Computed values

monoclinic Li$_3$As$_2$SbO$_6$ (C2/m) was studied in GGA-PBE, where its directional harmonic mean hole mass ⟨1/m$_h$*⟩⁻¹ equals 1.403 m₀. monoclinic In$_2$GaAlO$_6$ (Cm) (+2% isotropic strain within the (001) plane) was studied in LDA, where its directional harmonic mean hole mass ⟨1/m$_h$*⟩⁻¹ equals 3.026 m₀. Within r2SCAN+D3(BJ), γ-GaSe (+2.4% isotropic strain within the (0001) plane) is found to have a directional harmonic mean hole mass ⟨1/m$_h$*⟩⁻¹ of 0.246 m₀, a total energy per atom referenced to zero strain of 10.05 meV per atom and a mean in-plane stress σ$_∥$ (positive = tensile) of 2.706 GPa. In experiments on GaSe (phase not stated), the hole mass is 0.5 m_e (density-of-states, approximate value, p-type, Hall constant). Within LDA, MgSn3O4 (P4mm) is found to have a directional harmonic mean hole mass ⟨1/m$_h$*⟩⁻¹ of 1.003 m₀. A sheet of Sb$_2$SeTe$_2$ (in-plane ε$_{xx}$ = ε$_{yy}$ = +2.4%) was studied in r²SCAN, where its directional harmonic mean hole mass ⟨1/m$_h$*⟩⁻¹ equals 0.472 m₀, its total energy per atom referenced to zero strain equals 9.417 meV per atom and its mean normal membrane stress (tension positive) equals 1.948 N/m. Within GGA-PBE, orthorhombic La$_2$ScTaO$_7$ (Cmmm) (fixed La$_2$LuTaO$_7$ cell) (remark: doubtful) is found to have a directional harmonic mean hole mass ⟨1/m$_h$*⟩⁻¹ of 1.322 m₀. A sheet of PtZrTiS$_6$ (in-plane ε$_{xx}$ = ε$_{yy}$ = +1.5%) was studied in r²SCAN, where its directional harmonic mean hole mass ⟨1/m$_h$*⟩⁻¹ equals 0.487 m₀, its total energy per atom referenced to zero strain equals 3.815 meV per atom and its mean normal membrane stress (tension positive) equals 1.224 N/m. triclinic SnGeSi$_2$O$_8$ (P1) (uniaxial strain ε = -0.75% along [001]) was studied in r²SCAN (remark: doubtful), where its directional harmonic mean hole mass ⟨1/m$_h$*⟩⁻¹ equals 6.139 m₀. tetragonal Na$_3$NbO$_8$ (I$\bar{4}$2m) was studied in LDA (remark: doubtful), where its directional harmonic mean hole mass ⟨1/m$_h$*⟩⁻¹ equals 4.824 m₀. Within AM05, trigonal InAlN$_2$ (P3m1) (+0.5% isotropic strain within the (0001) plane) is found to have a directional harmonic mean hole mass ⟨1/m$_h$*⟩⁻¹ of 0.395 m₀. Within LDA, tetragonal SnSi$_9$ (I$\bar{4}$) is found to have a directional harmonic mean hole mass ⟨1/m$_h$*⟩⁻¹ of 0.215 m₀. trigonal LuYO$_3$ (P3m1) was studied in GGA-PBE, where its directional harmonic mean hole mass ⟨1/m$_h$*⟩⁻¹ equals 0.838 m₀. Within GGA-PBEsol, LaBiSc2O6 (P3m1, #156) is found to have a directional harmonic mean hole mass ⟨1/m$_h$*⟩⁻¹ of 1.584 m₀. Within GGA-PBEsol, tetragonal SrCaTi$_2$O$_6$ (I$\bar{4}$2m) (-3% isotropic strain within the (001) plane) is found to have a directional harmonic mean hole mass ⟨1/m$_h$*⟩⁻¹ of 0.850 m₀, a total energy per atom referenced to zero strain of 21.69 meV per atom and a mean in-plane stress σ$_∥$ (positive = tensile) of -10.40 GPa. rhombohedral HfZrO$_4$ (R$\bar{3}$m) (at 6 GPa) was studied in SCAN, where its directional harmonic mean hole mass ⟨1/m$_h$*⟩⁻¹ equals 0.703 m₀. rhombohedral MgCdSnGeO$_6$ (R3) (+3% biaxial strain in (0001), no Poisson relaxation) was studied in GGA-PBEsol, where its directional harmonic mean hole mass ⟨1/m$_h$*⟩⁻¹ equals 2.015 m₀, its total energy per atom referenced to zero strain equals 25.73 meV per atom and its mean in-plane stress σ$_∥$ (positive = tensile) equals 11.98 GPa. rhombohedral AlInO$_3$ (R3c) (at 15 GPa) was studied in GGA-PBE, where its directional harmonic mean hole mass ⟨1/m$_h$*⟩⁻¹ equals 2.818 m₀. Within GGA-PBE, rhombohedral NaLiNb$_2$O$_6$ (R3) (remark: doubtful) is found to have a directional harmonic mean hole mass ⟨1/m$_h$*⟩⁻¹ of 2.496 m₀. CdZn3Se2Te2 (Pm) (+2.4% biaxial strain in the (001) plane) was studied in r²SCAN (remark: doubtful), where its directional harmonic mean hole mass ⟨1/m$_h$*⟩⁻¹ equals 0.480 m₀. AlBN2 (R3m) (+0.5% uniaxial strain along [0001]) was studied in LDA (remark: doubtful), where its directional harmonic mean hole mass ⟨1/m$_h$*⟩⁻¹ equals 0.722 m₀. rhombohedral Sc$_2$ZnO$_4$ (R3m) was studied in GGA-PBEsol, where its directional harmonic mean hole mass ⟨1/m$_h$*⟩⁻¹ equals 1.022 m₀. trigonal W$_2$Mo$_2$Se$_7$Te (P3m1) (-3% isotropic strain within the (0001) plane) was studied in GFN1-xTB (tight binding), where its directional harmonic mean hole mass ⟨1/m$_h$*⟩⁻¹ equals 0.575 m₀, its total energy per atom referenced to zero strain equals 19.98 meV per atom and its mean in-plane stress σ$_∥$ (positive = tensile) equals -5.932 GPa. monoclinic Mg$_2$Cd$_3$Sn$_3$O$_8$ (C2) was studied in r²SCAN, where its directional harmonic mean hole mass ⟨1/m$_h$*⟩⁻¹ equals 0.937 m₀. rhombohedral MgZnSe$_2$ (R$\bar{3}$m) (uniaxial strain ε = -2% along [0001]) was studied in GGA-PBE (remark: doubtful: the gap is so narrow that the bands may be inverted), where its directional harmonic mean hole mass ⟨1/m$_h$*⟩⁻¹ equals 0.550 m₀.